RPBE predicts that Sb_6 cluster on TiN(111) with F at 100% of the next-layer N sites (unreacted with the surface) (remark: the same calculation in r2SCAN+rVV10 missed its lab check; an idealized termination) has an energy of the heaped or upright form relative to the flat-lying form of -1.46 eV.
GGA-PBEsol predicts that a 2-atom Zn cluster on bare wurtzite ZnO(10-10) (unreacted with the surface) (remark: the same calculation in r2SCAN+rVV10 missed its lab check) has an energy of the heaped or upright form relative to the flat-lying form of 0.40 eV.
GGA-PBEsol predicts that 2-atom rhenium cluster on an unsupported MoS$_2$ monolayer with one out of 16 upper-layer S atoms missing (unreacted with the surface) (remark: the same calculation in r2SCAN+rVV10 missed its lab check; only one of the forms has an atom in the vacancy; rests on an intact structure that is metastable against reacting with the surface; the flat form isn't level) has an energy of the heaped or upright form relative to the flat-lying form of 3.20 eV.
GGA-PBEsol predicts that a 4-atom Ag cluster on the β-Si$_3$N$_4$(10$\bar{1}$0) surface terminated by 4.5 NH$_2$ and 4.5 NH per nm² (unreacted with the surface) (remark: the same calculation in r2SCAN+rVV10 missed its lab check) has an energy of the heaped or upright form relative to the flat-lying form of 0.30 eV.
GGA-PBEsol gives Sb6 cluster on Pt(111) (unreacted with the surface) (remark: the same calculation in r2SCAN+rVV10 missed its lab check; a larger cell may hold a lower, longer shape) an energy of the heaped or upright form relative to the flat-lying form of 4.53 eV.
GGA-PBEsol gives Pt_2 cluster supported on a MoTe$_2$ monolayer (unreacted with the surface) (remark: the same calculation in r2SCAN+rVV10 missed its lab check) an energy of the heaped or upright form relative to the flat-lying form of 1.03 eV.
r2SCAN+rVV10 predicts that a 3-atom tin nucleus on the clean TiC(100) surface (unreacted with the surface) (remark: this method missed its lab check) has an energy of the heaped or upright form relative to the flat-lying form of 2.06 eV.
r2SCAN+rVV10 gives Nb_4/CoSi$_2$(111) (bare, Si-Co-Si-terminated) (unreacted with the surface) (remark: this method missed its lab check; rests on an intact structure that is metastable against reacting with the surface; the flat form isn't level) an energy of the heaped or upright form relative to the flat-lying form of 1.06 eV.
r2SCAN+rVV10 gives Zn_3 on clean tetragonal W$_2$N(001) (β-Mo$_2$N structure) (unreacted with the surface) (remark: this method missed its lab check; the slab's magnetism may be an artefact; the surface is metastable, as it has a lower form) an energy of the heaped or upright form relative to the flat-lying form of 1.74 eV.
r2SCAN+rVV10 gives a 2-atom Ru nanocluster on the CH$_3$-capped Si(111) surface, one CH$_3$ per top Si atom (unreacted with the surface) (remark: this method missed its lab check; an atom lies within the surface; may include a change of the surface itself; the lowest form lies wholly beneath the top layer; the two forms lie at unlike depths, so it's no preference of shape; the flat form isn't level) an energy of the heaped or upright form relative to the flat-lying form of 7.06 eV.
RPBE gives rhenium cluster (n = 5) on a bare theta-phase TaN(0001) substrate with an tantalum-terminated surface (unreacted with the surface) (remark: the same calculation in r2SCAN+rVV10 missed its lab check; a larger cell may hold a lower, longer shape) an energy of the heaped or upright form relative to the flat-lying form of 1.50 eV.
GGA-PBEsol predicts that Bi_2 on hydroxylated m-HfO$_2$($\bar{1}$11) (2.3 terminal and 2.3 bridging OH groups per nm²) (unreacted with the surface) (remark: the same calculation in r2SCAN+rVV10 missed its lab check) has an energy of the heaped or upright form relative to the flat-lying form of 0.42 eV.